Computed values

## clean nickel (111) surface, ordered monolayer of the alkyne C14H26 (R-C≡CH → RCC* + ½ H2, R = dodecyl)
BEEF-vdW on rev-vdW-DF2 geometries results
remark: this kind of calculation missed its lab check
packing density with the lowest energy per molecule among 3.85, 4.81 and 5.5: 3.85 molecules/nm²

## clean wurtzite ZnO(10-10) slab, ordered monolayer of the carboxylic acid C12H24O3 (R-COOH → RCOO* + H*, R = 11-hydroxyundecyl, H* on a surface anion)
BEEF-vdW on rev-vdW-DF2 geometries results
remark: this kind of calculation missed its lab check
packing density with the lowest energy per molecule among 2.98, 3.98 and 4.47: 2.98 molecules/nm²

## clean copper (100) surface, ordered monolayer of the thiol C11H22S (R-SH → RS* + ½ H2, R = undec-10-enyl)
rev-vdW-DF2 results
remark: this kind of calculation missed its lab check; without the metal adatoms that real thiolates bind
packing density with the lowest energy per molecule among 3.94, 4.51 and 5.26: 3.94 molecules/nm²